Computed values

crystal; system; theory; remark; result
zircon-type HfSiO4; Se-on-O substitution (SeO), Δμ_i = 0 for all elements, relative to the elemental phases; HSE06; "an unsure finite-size correction; not checked against measurements"; formation energy E_f of the defect with charge +6 for a Fermi level at the top of the valence band -3.33 eV
Nb in place of one Al atom 4.7 Å below the Al(111) surface; -; r²SCAN+rVV10 on rescaled rev-vdW-DF2 geometries; the same calculation in rev-vdW-DF2 missed its lab check on pure metals; reaction energy ΔE for host + Nb(s) → Nb-substituted host + Al(s) -1.27 eV
InGaZnO4 with an amorphous structure; "O atom (bonded to 2 In, 1 Ga and 1 Zn; 3.36 Å from the defect) at an O vacancy holding one H (charge -1; as H on metal; the missing O was bonded to 2 Ga and 1 Zn; nearest metals Ga at 1.4 Å, Zn at 1.9 Å, Ga at 2.3 Å, Ga at 3.0 Å and Zn at 3.4 Å)"; HSE06 on r²SCAN geometries; "such values missed their lab check; a learned potential made the glass; it may ionize in a larger cell; metals trap two of the electrons, and in HSE06 such forms are almost never as stable as charge +1"; ¹⁷O NMR quadrupolar coupling parameter C_Q 2.74 MHz
H loss from Si2H6* to give SiH3SiH2* and H* on the Si-terminated (110) facet of Mo3Si already carrying 8.9 Si adatoms per nm²; surface cell area 1.35 nm²; rev-vdW-DF2; "this method missed its lab check on clean surfaces' barriers; it binds differently on the clean surface"; ΔE_TS relative to the clean surface (gas-phase reference for both) 1.43 eV
pristine GaN(10-10); ordered monolayer of the phosphonic acid C11H25O4P (R-PO(OH)2 → RPO3H* + H*, R = 11-hydroxyundecyl, H* on a surface anion), surface density 4.06 molecules per nm², 2 in each cell; rev-vdW-DF2; "not checked against measurements; protons moved, so the layer isn't quite the equation's product"; "energy change per molecule on reaction of the gas with the uncoated surface (negative if energy is released) -5.19 eV; area-normalised energy of reaction between the uncoated substrate and the vapour (negative when exothermic) -21.0 eV/nm²"
gaseous CH2(SiH3)2; name: 1,3-disilapropane; G0W0@ωB97X-D3(BJ)//ωB97X-D3(BJ); -; "E_B of occupied level 1 (numbered from the HOMO, degenerate levels grouped) 11.3 eV; E_B of occupied level 2 (numbered from the HOMO, degenerate levels grouped) 11.9 eV; E_B of occupied level 3 (numbered from the HOMO, degenerate levels grouped) 12.4 eV; E_B of occupied level 4 (numbered from the HOMO, degenerate levels grouped) 12.5 eV; E_B of occupied level 5 (numbered from the HOMO, degenerate levels grouped) 13.5 eV; E_B of occupied level 6 (numbered from the HOMO, degenerate levels grouped) 15.0 eV"
reaction Ir(EtCp)(chd)* → Ir(EtCp)* + chd* on Ir(111) precovered with 7.4 O per nm²; 1.61 nm² cell, chd: 1,3-cyclohexadiene; RPBE//rev-vdW-DF2; "any barrier to entering the layer is left out; DFT didn't follow the whole path"; transition-state level on the energy profile, with the gas-phase reactant as zero 2.16 eV
amorphous mixed oxide of indium, gallium and zinc in the atomic proportions 3:1:2; "O atom (bonded to 3 In and 1 Zn; 3.87 Å from the defect) at interstitial H (charge -1; as a hydroxyl; nearest metals Ga at 2.4 Å, Ga at 2.5 Å, In at 2.6 Å, In at 2.7 Å and Zn at 3.2 Å)"; r2SCAN; "such values missed their lab check; a learned potential made the glass; it may ionize in a larger cell; metals trap two of the electrons, and in HSE06 such forms are almost never as stable as charge +1"; "¹⁷O NMR quadrupolar coupling parameter C_Q 1.83 MHz; EFG asymmetry parameter η 0.32"
amorphous SiO2 with an areal fluorine density of 4.1 atoms/nm²; etch step (*O)3SiF + CHF3(g) → (*O)2SiF2 + *OCHF2 (CHF3 breaking the Si-O back bond), attack on the 1.64 Å bond of the Si with pre-reaction bonds to F (1.56 Å) and O (1.61, 1.62, 1.64 Å), in a cell of 1.45 nm²; RPBE//r²SCAN+rVV10; "not checked against measurements; one patch of a glass that a learned potential made; one site of one small amorphous model; the surface is metastable, as it has a lower form"; "pre-reaction adsorption energy (negative = favorable) 0.15 eV; E(product) − E(separated reactants) -0.90 eV; reaction energy E_rxn of product formation at the best site located, referenced to infinitely separated reactants -0.91 eV"
Zn_Hf defect near the interface between amorphous HfO2 and the amorphous In3GaZn2O8 beneath it; d = 0.1 Å from interface 1 into a-In3GaZn2O8, local coordination 6 × O; r2SCAN; "one site in one model; a metastable level in HSE06; the glass itself may hold the carrier; involves a charge at which the stack's own anions bond to each other; the same calculation in HSE06 missed its lab check"; 0/-1 CTL referenced to the VBM of amorphous In3GaZn2O8 0.66 eV
F_O in amorphous In-Ga-Zn-O (In:Ga:Zn = 3:1:1); avg. over sites; r2SCAN; "a learned potential made the glass; not checked against measurements; the sites that gave a value needn't be typical; some of the neutral vacancies are shallow in r2SCAN, and may ionise in a larger cell"; Fermi level, counted upwards from the conduction band minimum, at which the ion takes two electrons and parts into a neutral O vacancy and a distant ion (charge +1) 1.01 eV
gaseous InMeCl; name: chloro(methyl)indium; binary-encounter-Bethe (BEB) theory on G0W0 levels//ωB97X-D3(BJ); not checked against measurements; "total electron impact ionisation cross-section at 70 eV 11.5 Å²; total electron impact ionisation cross-section at 100 eV 11.1 Å²; total electron impact ionisation cross-section at 200 eV 8.77 Å²; total electron impact ionisation cross-section at 500 eV 5.22 Å²; total electron impact ionisation cross-section at 1000 eV 3.20 Å²"
amorphous mixed oxide of indium, gallium and zinc in the atomic proportions 2:1:1; "Zn atom (bonded to 4 O; 3.95 Å from the defect) at an O vacancy with one H 3.7 Å away (charge -1; as H on metal; the missing O was bonded to 1 In, 1 Ga and 1 Zn; the metals nearest to the vacant site are In at 2.2 Å, In at 2.6 Å, Ga at 3.3 Å, Zn at 3.6 Å and Ga at 3.8 Å)"; HSE06 on r²SCAN geometries; "such values missed their lab check; a learned potential made the glass; it may ionize in a larger cell; metals trap two of the electrons, and in HSE06 such forms are almost never as stable as charge +1; includes a lasting rearrangement of the glass"; nuclear quadrupole coupling constant C_Q of ⁶⁷Zn 28.7 MHz
abstraction reaction CH3 + Rh(Me-amd)(CO)2 → CH4 + Rh(CH3NC(CH2)NCH3)(CO)2 (gas phase); Me-amd: N,N'-dimethylacetamidinate; transition-state theory with Eckart tunneling on PBE0-D3(BJ)//ωB97X-D3(BJ); not checked against measurements; "log10 k_HPL at 100 °C (k in cm³/molecule/s) -16.8; log10 k_HPL at 200 °C (k in cm³/molecule/s) -16.3; log10 k_HPL at 300 °C (k in cm³/molecule/s) -15.8; log10 k_HPL at 400 °C (k in cm³/molecule/s) -15.5"
GaAs; Zr-on-Ga substitution (ZrGa), most stable configuration of each charge state; HSE06; -; "relaxation volume at charge +1, Fermi level at the top of the valence band 14.4 Å^3; relaxation volume in charge state +1 with the Fermi level at the conduction band minimum 33.1 Å^3; ∂E^f/∂ε_biax, (001) plane, tensile ε > 0, q = +1, E_F = VBM -74 meV/%; strain coefficient of the formation energy for uniaxial stress along [110], tension positive, charge state q = +1, E_F = VBM -36 meV/%"
Bi_6 on hydroxylated monoclinic HfO2(-111) (2.3 terminal, 2.3 bridging OH per nm²); prior to any reaction with the substrate; HSE06+D3(BJ)//r²SCAN+rVV10; the same calculation in r2SCAN+rVV10 missed its lab check; energy change on going from the flat-lying to the heaped or upright form -1.35 eV